Relaxed structures from a DFT study of an Al vacancy near the interface of Si3N4 on the polar faces of Al0.25Ga0.75N

They can include metastable forms and reference structures, such as a clean host or a free molecule. Learned potentials proposed many of the starting structures, and made any amorphous part.

A periodic cell (Al19Ga55H21N146Si50, charge -2, net moment 1 μB), relaxed in r2SCAN:
291
Lattice="11.4786 0 0 -0.4415 11.4701 0 -0.3003 -0.2072 23.7841" pbc="T T T"
H 7.271 10.324 0.011
N 10.197 1.198 0.469
N 0.043 6.632 0.532
N 9.172 4.41 0.68
N 6.987 1.974 0.766
N 3.833 2.712 0.835
N 0.75 3.522 0.835
N 6.092 5.022 0.769
N 2.132 8.9 0.833
N 10.561 9.681 0.811
N 4.302 11.075 0.776
N 1.638 0.42 0.905
N 3.107 5.802 0.892
N 8.308 7.371 0.918
N 5.241 8.044 0.907
N 7.469 10.424 0.994
Ga 8.73 2.498 1.261
Al 9.249 10.963 1.324
Ga 6.533 0.275 1.448
Al 0.411 1.674 1.358
Ga 5.691 3.181 1.418
Ga 10.953 4.873 1.41
Ga 1.805 7.048 1.377
Ga 10.144 7.862 1.352
Al 0.844 10.193 1.407
Ga 3.355 0.887 1.459
Ga 2.589 4.108 1.464
Ga 7.834 5.578 1.462
Al 4.756 6.271 1.457
Ga 6.983 8.633 1.55
Ga 3.901 9.331 1.537
N 9.228 10.941 3.229
N 0.358 1.756 3.265
N 8.787 2.517 3.252
N 10.963 4.847 3.312
N 1.741 7.099 3.342
N 10.111 7.843 3.298
N 0.859 10.089 3.297
N 6.522 0.201 3.37
N 3.487 0.949 3.382
N 5.663 3.314 3.362
N 2.576 4.059 3.4
N 7.822 5.55 3.376
N 4.815 6.317 3.358
N 6.953 8.618 3.44
N 3.895 9.316 3.439
Ga 1.69 0.438 3.936
Ga 10.099 1.241 3.945
Al 3.043 5.836 3.943
Ga 10.563 9.656 3.946
Ga 6.99 1.997 3.957
Ga 3.898 2.742 4.005
Ga 0.807 3.518 3.97
Ga 9.2 4.29 3.961
Al 6.078 5.059 3.993
Ga -0.014 6.616 4.01
Ga 8.329 7.356 3.999
Al 2.132 8.857 4.047
Ga 7.447 10.433 3.981
Al 5.21 8.081 4.077
Ga 4.332 11.115 4.137
N 1.922 8.787 5.841
N 1.685 0.473 5.898
N 10.101 1.236 5.899
N 7.031 1.973 5.915
N 3.875 2.79 5.94
N 0.772 3.541 5.926
N 9.256 4.301 5.907
N 6.117 4.996 5.87
N 2.995 5.847 5.856
N 8.384 7.356 5.926
N 5.353 7.976 5.873
N 10.502 9.676 5.887
N 7.421 10.461 5.927
N -0.038 6.517 5.952
N 4.418 11.347 5.986
Al 6.542 0.221 6.528
Ga 3.464 0.961 6.549
Ga 8.774 2.511 6.514
Ga 5.669 3.234 6.524
Ga 2.567 4.074 6.521
Al 10.979 4.794 6.523
Ga 7.867 5.568 6.484
Ga 4.784 6.335 6.507
Al 1.723 7.121 6.483
Ga 10.149 7.878 6.514
Ga 6.963 8.637 6.493
Ga 0.857 10.13 6.526
Ga 9.197 10.92 6.535
Ga 0.391 1.734 6.556
N 10.993 4.786 8.429
N 7.834 5.553 8.436
N 1.727 7.084 8.392
N 6.564 0.225 8.451
N 3.412 1.023 8.54
N 0.421 1.704 8.543
N 8.77 2.507 8.467
N 5.637 3.273 8.502
N 2.609 4.014 8.496
N 4.832 6.291 8.489
N 10.125 7.913 8.476
N 6.977 8.626 8.458
N 0.841 10.209 8.532
N 9.216 10.923 8.501
N 3.936 9.332 8.666
Ga 9.202 4.315 9.025
Al 6.114 5.023 9.037
Ga -0.032 6.6 9.018
Ga 8.335 7.361 8.998
Al 5.263 8.058 8.983
Ga 4.321 11.172 8.992
Ga 10.094 1.237 9.107
Ga 6.992 2 9.088
Al 3.899 2.765 9.094
Ga 0.846 3.518 9.128
Ga 3.028 5.821 9.083
Ga 2.124 8.856 9.069
Ga 7.434 10.404 9.072
Al 1.724 0.458 9.166
Ga 10.564 9.698 9.169
N 6.139 5 10.942
N 8.356 7.379 10.922
N 5.229 8.075 10.906
N 3.908 2.775 11.01
N 9.198 4.312 10.959
N 2.968 5.844 11.044
N -0.016 6.64 10.954
N 7.441 10.407 11.047
N 4.269 11.06 10.991
N 1.702 0.465 11.121
N 10.076 1.297 11.063
N 7.047 1.979 11.074
N 0.82 3.498 11.142
N 2.168 8.805 11.079
N 10.563 9.758 11.213
Ga 10.969 4.868 11.52
Ga 4.79 6.27 11.54
Ga 6.992 8.593 11.548
Al 3.93 9.263 11.545
Ga 6.474 0.158 11.57
Al 8.79 2.578 11.578
Ga 5.682 3.236 11.623
Ga 7.867 5.622 11.571
Ga 10.105 7.904 11.593
Ga 3.503 0.975 11.678
Al 0.356 1.714 11.658
Al 1.671 7.073 11.667
Ga 9.137 11.023 11.741
Ga 2.603 4.065 11.775
Ga 0.947 10.118 11.854
H 0.225 1.526 13.239
H 3.883 1.173 13.304
N 6.085 -0.033 13.403
N 8.939 2.946 13.389
N 5.003 6.109 13.449
N 6.978 8.282 13.446
N 10.79 5.203 13.455
N 8.073 5.773 13.497
N 1.392 7.153 13.549
N 9.991 7.82 13.495
N 4.054 8.688 13.539
N 5.568 3.153 13.715
N 2.944 4.273 13.658
N 9.007 0.001 13.809
N 1.575 9.836 13.82
H -0.019 4.537 13.868
Si 9.144 4.567 13.93
H 4.263 9.631 13.908
H 6.538 3.386 13.953
Si 8.392 7.416 13.998
Si 5.483 7.621 14.028
Si -0.216 6.844 14.111
Si 4.551 4.655 14.199
H 0.431 2.65 14.287
Si 2.386 8.348 14.303
Si 5.528 1.315 14.381
H 9.305 10.974 14.353
Si 6.938 11.187 14.476
Si 8.808 1.72 14.561
N 0.542 3.381 15.007
N 7.216 1.385 15.112
Si 2.164 3.894 15.116
Si 0.887 10.6 15.11
N 1.509 0.803 15.377
N 10.661 10.642 15.536
N 9.193 4.323 15.601
N 3.356 2.729 15.705
N 5.681 7.655 15.747
N 8.459 7.859 15.711
N 4.631 0.443 15.76
N 10.071 1.833 15.771
N 6.579 10.178 15.786
N 4.7 4.83 15.937
N -0.388 6.793 15.868
Si 10.602 3.453 16.023
N 2.802 8.046 16.001
Si -0.12 0.806 16.132
Si 3.009 1.169 16.143
H 9.044 5.122 16.203
N 1.942 5.249 16.246
Si 7.027 8.59 16.288
Si 9.8 7.586 16.746
Si 4.365 7.926 16.741
Si 4.53 3.338 16.827
N 1.278 10.024 16.755
Si 5.256 10.862 16.768
H 6.397 2.043 16.896
Si 3.438 5.389 17.048
Si 0.492 5.749 17.002
Si -0.372 10.2 17.156
Si 2.503 9.16 17.449
N 4.24 9.57 17.387
N 11.063 4.206 17.464
N 5.686 2.355 17.565
H 6.809 6.044 17.685
N 2.583 1.348 17.791
N 10.294 8.916 17.794
N -0.157 0.317 17.862
N 9.393 6.434 17.94
N 4.05 6.697 17.946
N 6.846 0.12 18.026
N 3.488 3.999 18.047
N 7.077 8.766 18.004
H 2.027 0.614 18.2
N 0.601 6.743 18.439
H 8.738 2.135 18.502
Si 7.922 5.991 18.645
Si 7.363 10.359 18.732
Si 2.665 2.73 18.792
Si 10.054 3.884 18.904
Si 5.907 1.278 19.002
N 9.634 2.204 18.979
N 8.348 4.426 19.191
Si 10.563 6.51 19.224
N 2.1 8.845 19.187
Si 10.355 0.685 19.284
N 8.97 10.671 19.36
Si 10.102 9.295 19.498
Si 6.496 8.126 19.571
Si 4.27 6.275 19.671
N 4.97 -0.06 19.802
N 1.289 3.026 19.817
Si 1.598 7.264 19.795
N 10.922 4.974 19.926
N 3.806 2.302 19.976
N 5.418 4.901 20.007
N 2.56 5.857 20.123
N 7.493 6.861 20.096
N 4.888 7.922 20.12
N 6.394 2.479 20.219
N 9.895 7.768 20.168
N 6.632 9.755 20.169
Si 7.106 4.045 20.296
N 2.135 0.319 20.362
N -0.034 9.889 20.448
Si 1.714 10.063 20.434
Si 1.115 4.649 20.471
Si 4.889 3.371 20.611
Si 3.769 0.741 20.654
Si 4.775 9.742 20.657
Si 1.121 1.596 20.912
N 10.982 0.934 20.997
H -0.392 10.703 20.965
Si 8.692 7.369 21.324
N 0.7 7.364 21.408
H 0.161 8.229 21.372
N 3.133 9.88 21.523
Si 7.254 10.097 21.773
N 8.361 0.285 22.013
N 7.346 4.319 22.03
N 0.765 4.827 22.177
N 9.543 6.026 22.208
N 8.203 8.749 22.159
N 4.069 0.94 22.327
N 4.507 3.644 22.264
N 5.522 10.151 22.252
H 7.566 0.815 22.395
Si 9.802 1.255 22.394
N 1.668 2.302 22.388
N 10.105 3.036 22.374
H 5.473 6.129 22.388
Si -0.166 6.242 22.513
Si 8.954 4.402 22.697
Si 5.762 4.744 22.811
Si 4.045 10.827 22.824
Si 3.423 2.41 22.908
Si 0.369 3.35 22.904
H 1.925 8.676 23.598
H 10.201 9.445 23.572
H 7.952 7.311 23.692
H 4.959 7.901 23.672

A periodic cell (Al19Ga55H21N146Si50, charge -1), relaxed in r2SCAN:
291
Lattice="11.4786 0 0 -0.4415 11.4701 0 -0.3003 -0.2072 23.7841" pbc="T T T"
N 10.196 1.206 0.458
N 0.038 6.635 0.523
N 9.17 4.413 0.669
N 6.986 1.987 0.759
N 3.829 2.72 0.821
N 0.745 3.527 0.825
N 6.089 5.031 0.751
N 2.125 8.905 0.808
N 10.556 9.687 0.787
N 4.3 11.084 0.764
N 1.633 0.43 0.918
N 3.097 5.806 0.906
N 8.302 7.375 0.897
N 5.237 8.05 0.881
N 7.467 10.434 0.977
Ga 8.734 2.506 1.239
Al 0.396 1.69 1.347
Ga 10.136 7.866 1.323
Al 9.247 10.974 1.299
Ga 6.534 0.285 1.418
Ga 3.362 0.899 1.43
Ga 5.687 3.194 1.393
Ga 2.575 4.099 1.445
Ga 10.946 4.879 1.394
Ga 7.832 5.581 1.439
Al 4.763 6.277 1.427
Ga 1.787 7.057 1.353
Al 0.833 10.191 1.38
Ga 6.984 8.643 1.514
Ga 3.897 9.337 1.493
N 8.785 2.526 3.237
N 9.227 10.95 3.208
N 6.525 0.215 3.347
N 0.353 1.765 3.252
N 5.657 3.328 3.341
N 10.958 4.854 3.298
N 4.81 6.329 3.333
N 1.734 7.108 3.324
N 10.102 7.852 3.273
N 0.853 10.095 3.275
N 3.482 0.96 3.359
N 2.571 4.065 3.382
N 7.818 5.559 3.356
N 6.949 8.628 3.41
N 3.889 9.328 3.409
Ga 1.68 0.451 3.909
Ga 10.092 1.25 3.932
Ga 6.99 2.017 3.928
Ga 9.194 4.299 3.946
Al 3.037 5.839 3.915
Ga 10.55 9.661 3.918
Ga 7.451 10.443 3.95
Ga 3.897 2.756 3.978
Ga 0.799 3.528 3.958
Al 6.077 5.07 3.967
Ga -0.031 6.622 3.984
Ga 8.324 7.361 3.97
Al 5.211 8.09 4.005
Al 2.126 8.863 3.988
Ga 4.336 11.133 4.06
N 6.104 5.031 5.848
N 2.987 5.851 5.829
N 5.35 7.987 5.823
N 1.901 8.789 5.802
N 1.679 0.481 5.869
N 10.096 1.245 5.883
N 7.014 1.996 5.888
N 3.879 2.79 5.914
N 0.767 3.553 5.911
N 9.245 4.315 5.891
N -0.057 6.539 5.926
N 8.356 7.37 5.899
N 10.504 9.675 5.862
N 7.427 10.473 5.896
N 4.427 11.38 5.92
Al 6.569 0.242 6.515
Ga 3.439 0.975 6.541
Ga 8.77 2.522 6.508
Ga 5.663 3.258 6.523
Ga 2.558 4.074 6.52
Al 10.97 4.805 6.517
Ga 7.862 5.578 6.486
Ga 4.759 6.335 6.508
Al 1.704 7.099 6.474
Ga 10.127 7.888 6.516
Ga 6.972 8.666 6.491
Ga 0.835 10.158 6.522
Ga 9.202 10.934 6.535
Ga 0.383 1.747 6.552
N 6.564 0.239 8.412
N 10.986 4.798 8.415
N 7.825 5.567 8.427
N 1.713 7.082 8.36
N 6.966 8.639 8.43
N 3.399 1.041 8.499
N 0.414 1.716 8.526
N 8.762 2.519 8.451
N 5.63 3.288 8.486
N 2.604 4.029 8.483
N 4.823 6.304 8.46
N 10.114 7.923 8.465
N 0.82 10.227 8.493
N 9.205 10.932 8.488
N 3.923 9.338 8.922
Ga 9.196 4.326 9.027
Al 6.105 5.039 9.044
Ga -0.042 6.609 9.026
Ga 8.322 7.376 9.012
Al 5.257 8.068 8.993
Ga 2.089 8.861 9.028
Ga 4.317 11.2 8.976
Ga 10.087 1.248 9.106
Ga 6.987 2.01 9.088
Al 3.891 2.778 9.094
Ga 0.839 3.531 9.129
Ga 3.023 5.838 9.092
Ga 7.422 10.415 9.079
Al 1.718 0.469 9.163
Ga 10.553 9.71 9.181
N 6.134 5.007 10.94
N 8.357 7.393 10.926
N 5.28 8.038 10.907
Al 3.909 9.327 10.949
N 3.9 2.798 11.002
N 9.198 4.322 10.953
N 2.973 5.865 11.047
N -0.012 6.648 10.952
N 2.106 8.813 11.043
N 7.43 10.416 11.042
N 4.282 11.181 10.956
N 1.698 0.472 11.102
N 10.074 1.307 11.053
N 7.051 1.994 11.062
N 0.822 3.509 11.134
N 10.559 9.771 11.208
Ga 10.969 4.88 11.522
Ga 6.467 0.176 11.581
Al 8.79 2.589 11.575
Ga 5.678 3.242 11.616
Ga 7.862 5.634 11.573
Ga 4.795 6.294 11.578
Ga 10.107 7.914 11.599
Ga 6.981 8.601 11.583
Ga 3.492 0.997 11.704
Al 0.358 1.718 11.651
Al 1.679 7.102 11.681
Ga 9.13 11.03 11.741
Ga 2.608 4.084 11.769
Ga 0.962 10.121 11.871
H 0.229 1.534 13.232
H 3.8 1.17 13.301
N 6.1 -0.015 13.411
N 8.937 2.944 13.388
N 10.79 5.203 13.454
N 8.079 5.775 13.495
N 5.052 6.075 13.469
N 9.993 7.82 13.498
N 6.975 8.285 13.473
N 1.398 7.142 13.562
N 4.05 8.58 13.623
N 5.58 3.128 13.73
N 2.965 4.275 13.668
H 4.249 9.585 13.712
N 9.02 -0.007 13.801
N 1.584 9.817 13.825
H 6.555 3.369 13.943
H -0.017 4.538 13.865
Si 9.146 4.565 13.931
Si 8.392 7.42 14.008
Si -0.211 6.844 14.116
Si 5.468 7.618 14.059
Si 4.584 4.637 14.22
H 0.443 2.655 14.286
Si 2.425 8.334 14.31
H 9.321 10.966 14.344
Si 5.582 1.318 14.413
Si 6.953 11.167 14.478
Si 8.827 1.712 14.559
N 0.549 3.388 15.004
N 7.247 1.371 15.135
Si 2.164 3.906 15.128
Si 0.899 10.589 15.11
N 1.52 0.798 15.369
N 10.67 10.639 15.534
N 9.198 4.321 15.602
N 3.352 2.741 15.712
N 8.47 7.856 15.719
N 4.65 0.462 15.765
N 10.089 1.832 15.764
N 5.7 7.621 15.783
N 6.585 10.166 15.79
N -0.384 6.789 15.872
Si 10.61 3.454 16.022
N 4.715 4.823 15.954
N 2.787 8.02 16.044
Si -0.106 0.801 16.125
Si 3.018 1.168 16.131
H 9.048 5.12 16.203
N 1.951 5.249 16.256
Si 7.032 8.575 16.296
Si 9.807 7.583 16.75
Si 4.537 3.337 16.841
Si 4.371 7.922 16.751
N 1.287 10.03 16.762
Si 5.261 10.855 16.765
H 6.41 2.047 16.908
Si 0.498 5.752 17.004
Si 3.449 5.392 17.057
Si -0.365 10.198 17.154
Si 2.502 9.149 17.45
N 4.241 9.572 17.385
N 11.07 4.205 17.465
N 5.694 2.354 17.575
H 6.811 6.042 17.688
N 2.591 1.348 17.783
N 10.304 8.913 17.797
N -0.15 0.316 17.859
N 9.399 6.432 17.944
N 6.854 0.115 18.026
N 4.063 6.691 17.962
N 7.089 8.761 18.011
N 3.491 3.997 18.054
H 2.02 0.615 18.175
N 0.606 6.739 18.446
H 8.75 2.133 18.48
Si 7.926 5.989 18.645
Si 7.371 10.354 18.729
Si 2.663 2.727 18.788
Si 10.058 3.882 18.902
Si 5.92 1.268 19.002
N 9.636 2.202 18.976
N 8.351 4.424 19.19
Si 10.566 6.508 19.226
N 2.105 8.842 19.194
Si 10.357 0.682 19.272
N 8.976 10.668 19.36
Si 10.109 9.293 19.497
Si 6.501 8.123 19.57
Si 4.275 6.275 19.676
N 4.975 -0.063 19.804
N 1.287 3.023 19.815
Si 1.605 7.262 19.795
N 10.925 4.972 19.93
N 3.797 2.304 19.982
N 5.425 4.898 20.012
N 2.564 5.853 20.131
N 7.496 6.858 20.1
N 4.894 7.922 20.129
N 6.393 2.473 20.222
N 9.901 7.768 20.171
N 6.635 9.754 20.169
Si 7.107 4.04 20.287
N 2.137 0.315 20.358
Si 1.715 10.059 20.432
Si 1.121 4.65 20.464
N -0.031 9.886 20.456
Si 3.769 0.741 20.644
Si 4.89 3.368 20.603
Si 4.78 9.737 20.653
Si 1.121 1.593 20.902
N 10.982 0.934 20.992
H -0.39 10.702 20.967
Si 8.693 7.372 21.317
N 0.705 7.365 21.413
H 0.167 8.231 21.372
N 3.136 9.878 21.526
Si 7.259 10.096 21.765
N 8.362 0.287 22.003
N 7.345 4.318 22.025
N 0.771 4.828 22.176
N 9.543 6.027 22.206
N 8.208 8.75 22.163
N 4.068 0.943 22.322
N 4.504 3.649 22.258
N 5.528 10.151 22.254
H 7.561 0.826 22.353
Si 9.801 1.259 22.369
N 1.662 2.295 22.387
N 10.103 3.038 22.366
H 5.471 6.139 22.377
Si -0.166 6.242 22.497
Si 8.953 4.405 22.682
Si 5.764 4.75 22.787
Si 4.048 10.83 22.806
Si 3.421 2.414 22.889
Si 0.363 3.35 22.889
H 10.185 9.447 23.549
H 4.959 7.91 23.645
H 1.913 8.676 23.572
H 7.948 7.317 23.67
H 6.963 10.138 23.777

A periodic cell (Al19Ga55H21N146Si50, charge -1), relaxed in r2SCAN:
291
Lattice="11.4786 0 0 -0.4415 11.4701 0 -0.3003 -0.2072 23.7841" pbc="T T T"
H 7.391 10.155 0.045
N 10.229 1.175 0.471
N 0.073 6.611 0.535
N 9.202 4.387 0.68
N 7.025 1.941 0.761
N 3.859 2.683 0.839
N 0.78 3.502 0.836
N 6.116 5 0.791
N 10.607 9.656 0.815
N 4.327 11.042 0.785
N 1.675 0.391 0.913
N 2.182 8.874 0.859
N 3.152 5.777 0.961
N 8.332 7.36 0.954
N 5.283 8.017 0.964
N 7.512 10.365 1.026
Ga 8.768 2.467 1.252
Ga 10.183 7.839 1.347
Al 9.293 10.933 1.326
Ga 6.573 0.231 1.417
Al 0.449 1.647 1.353
Ga 5.722 3.141 1.403
Ga 10.984 4.85 1.408
Ga 7.87 5.549 1.45
Ga 1.834 7.026 1.382
Al 0.889 10.165 1.418
Ga 3.391 0.858 1.465
Ga 2.618 4.069 1.469
Al 4.8 6.253 1.511
Ga 7.004 8.595 1.64
Ga 3.947 9.303 1.578
N 8.832 2.474 3.249
N 9.284 10.905 3.235
N 0.408 1.716 3.268
N 11.008 4.811 3.314
N 10.165 7.814 3.295
N 0.911 10.055 3.311
N 6.565 0.161 3.354
N 3.532 0.907 3.392
N 5.701 3.264 3.351
N 2.617 4.009 3.406
N 7.875 5.506 3.364
N 4.869 6.303 3.442
N 1.779 7.071 3.352
N 6.978 8.572 3.547
N 3.95 9.272 3.494
Ga 10.151 1.208 3.944
Ga 7.036 1.953 3.944
Al 3.066 5.789 3.922
Ga 1.738 0.401 3.953
Ga 3.94 2.696 4.009
Ga 0.846 3.476 3.97
Ga 9.251 4.242 3.952
Al 6.141 4.995 3.963
Ga 0.032 6.576 4.01
Ga 8.405 7.295 3.971
Ga 10.618 9.623 3.955
Ga 7.505 10.426 3.969
Al 2.174 8.821 4.064
Ga 4.382 11.09 4.145
Al 5.23 8.063 4.222
N 6.203 4.906 5.831
N 3.013 5.776 5.837
N 1.747 0.421 5.923
N 10.162 1.202 5.899
N 7.081 1.911 5.912
N 0.812 3.488 5.927
N 9.311 4.249 5.9
N 8.482 7.28 5.89
N 2.02 8.743 5.864
N 10.577 9.635 5.902
N 7.5 10.453 5.913
N 3.926 2.723 5.951
N 0.024 6.471 5.956
N 4.472 11.247 6.006
N 5.387 7.944 6.128
Ga 4.815 6.106 6.411
Ga 7.193 8.619 6.4
Al 6.584 0.171 6.541
Ga 8.824 2.462 6.512
Ga 5.723 3.155 6.526
Ga 2.597 3.996 6.519
Al 11.029 4.748 6.524
Ga 7.936 5.506 6.473
Al 1.775 7.081 6.491
Ga 10.233 7.836 6.519
Ga 9.281 10.897 6.539
Ga 3.535 0.881 6.58
Ga 0.45 1.684 6.569
Ga 0.947 10.074 6.559
Al 5.315 8.01 8.102
N 11.032 4.755 8.43
N 7.868 5.522 8.413
N 4.856 6.2 8.384
N 1.785 7.066 8.403
N 7.08 8.611 8.358
N 6.589 0.173 8.468
N 8.804 2.471 8.465
N 5.675 3.232 8.5
N 2.642 3.952 8.49
N 10.176 7.883 8.474
N 9.285 10.893 8.501
N 3.494 0.918 8.578
N 0.474 1.655 8.556
N 0.972 10.135 8.579
Ga 9.232 4.286 9.02
Al 6.142 5.001 9.007
Ga 3.066 5.773 9.048
Ga 0.01 6.572 9.023
Ga 8.37 7.331 8.968
Ga 7.488 10.374 9.048
Ga 10.136 1.211 9.117
Ga 7.025 1.967 9.096
Al 3.939 2.711 9.099
Ga 0.875 3.482 9.137
Al 1.781 0.413 9.206
Ga 2.224 8.761 9.234
Ga 10.634 9.666 9.176
Ga 4.409 11.085 9.17
N 4.289 8.984 9.296
N 4.995 8.327 10.735
N 9.181 4.329 10.948
N 6.105 5.062 10.906
N 8.303 7.407 10.883
N 3.901 2.806 11.012
N 2.926 5.862 11.005
N -0.038 6.648 10.954
N 7.42 10.449 11.018
N 10.068 1.306 11.066
N 7.04 2.012 11.076
N 0.809 3.504 11.143
N 4.23 11.155 11.101
N 1.692 0.478 11.157
N 2.099 8.826 11.182
N 10.537 9.77 11.213
Ga 4.724 6.334 11.437
Ga 6.92 8.648 11.426
Ga 10.953 4.874 11.521
Ga 6.471 0.204 11.61
Al 8.786 2.595 11.578
Ga 5.673 3.28 11.62
Ga 7.842 5.646 11.551
Ga 10.069 7.914 11.576
Ga 3.471 1.049 11.745
Al 0.341 1.725 11.674
Al 1.635 7.077 11.702
Al 3.808 9.403 11.678
Ga 9.116 11.036 11.746
Ga 2.588 4.085 11.767
Ga 0.882 10.142 11.909
H 0.199 1.537 13.252
N 6.914 8.286 13.342
N 6.073 -0.003 13.427
H 3.864 1.245 13.361
N 8.928 2.967 13.384
N 10.761 5.22 13.448
N 4.944 6.161 13.376
N 8.035 5.785 13.474
N 9.952 7.83 13.472
N 2.92 4.296 13.644
N 1.36 7.157 13.569
N 4.02 8.732 13.564
N 5.56 3.202 13.698
N 8.99 0.025 13.81
N 1.544 9.849 13.842
H 6.526 3.441 13.948
H -0.052 4.554 13.874
Si 9.116 4.588 13.923
Si 8.344 7.437 13.954
Si 5.444 7.648 14.001
H 4.237 9.651 13.989
Si -0.256 6.857 14.109
Si 4.526 4.699 14.166
H 0.411 2.671 14.284
Si 2.342 8.357 14.327
Si 5.512 1.351 14.394
H 9.29 11 14.357
Si 6.926 11.225 14.497
Si 8.797 1.75 14.566
N 0.524 3.407 14.997
N 7.206 1.423 15.124
Si 2.148 3.914 15.11
Si 0.869 10.623 15.132
N 1.494 0.826 15.386
N 10.642 10.665 15.542
N 9.171 4.345 15.593
N 3.348 2.749 15.693
N 5.658 7.676 15.716
N 8.422 7.879 15.674
N 4.619 0.463 15.765
N 10.059 1.856 15.773
N 6.562 10.194 15.782
N 4.676 4.861 15.907
N -0.421 6.811 15.86
Si 10.585 3.477 16.018
N 2.776 8.055 16.01
Si -0.136 0.827 16.142
Si 2.998 1.192 16.145
H 9.014 5.135 16.205
N 1.923 5.266 16.242
Si 7.002 8.605 16.282
Si 9.762 7.604 16.73
Si 4.349 7.938 16.734
Si 4.527 3.363 16.81
N 1.258 10.037 16.768
Si 5.239 10.878 16.772
H 6.399 2.066 16.896
Si 3.421 5.408 17.04
Si 0.471 5.77 16.996
Si -0.396 10.215 17.162
N 4.224 9.582 17.377
N 11.044 4.226 17.459
Si 2.487 9.173 17.456
N 5.681 2.379 17.558
H 6.787 6.05 17.692
N 2.579 1.367 17.792
N 10.261 8.929 17.786
N -0.17 0.334 17.866
N 9.368 6.452 17.929
N 4.047 6.709 17.938
N 6.835 0.132 18.022
N 3.487 4.015 18.036
N 7.06 8.774 17.997
H 2.021 0.633 18.2
N 0.583 6.763 18.431
H 8.723 2.149 18.524
Si 7.906 5.999 18.646
Si 7.352 10.37 18.73
Si 2.669 2.746 18.791
Si 10.045 3.895 18.905
Si 5.897 1.293 18.999
N 9.626 2.216 18.987
N 8.341 4.438 19.192
Si 10.546 6.522 19.215
N 2.096 8.848 19.187
Si 10.344 0.695 19.287
N 8.959 10.681 19.361
Si 10.088 9.302 19.497
Si 6.489 8.131 19.57
Si 4.263 6.282 19.666
N 4.968 -0.056 19.8
N 1.288 3.033 19.814
Si 1.587 7.27 19.79
N 10.916 4.988 19.923
N 3.805 2.309 19.981
N 5.411 4.91 20.017
N 2.549 5.862 20.11
N 7.485 6.867 20.1
N 4.88 7.928 20.115
N 6.391 2.487 20.218
N 9.883 7.775 20.17
N 6.631 9.759 20.169
Si 7.104 4.052 20.301
N 2.136 0.319 20.359
N -0.041 9.892 20.439
Si 1.708 10.064 20.435
Si 1.11 4.656 20.464
Si 4.888 3.378 20.618
Si 3.769 0.742 20.654
Si 4.769 9.741 20.656
Si 1.124 1.598 20.905
N 10.984 0.934 20.994
H -0.397 10.709 20.953
Si 8.684 7.372 21.331
N 0.695 7.366 21.407
H 0.152 8.229 21.372
N 3.127 9.873 21.524
Si 7.245 10.1 21.776
N 8.365 0.281 22.029
N 7.352 4.317 22.038
N 0.772 4.824 22.175
N 9.546 6.028 22.219
N 8.19 8.747 22.174
N 4.074 0.926 22.331
N 4.515 3.636 22.278
N 5.52 10.141 22.252
H 7.577 0.812 22.424
Si 9.814 1.245 22.391
N 1.678 2.294 22.386
N 10.12 3.027 22.378
H 5.476 6.125 22.416
Si -0.159 6.237 22.509
Si 8.967 4.395 22.695
Si 5.77 4.736 22.825
Si 4.044 10.809 22.825
Si 3.433 2.394 22.909
Si 0.384 3.343 22.901
H 1.989 8.661 23.625
H 10.261 9.43 23.576
H 7.951 7.337 23.733
H 5.021 7.875 23.729
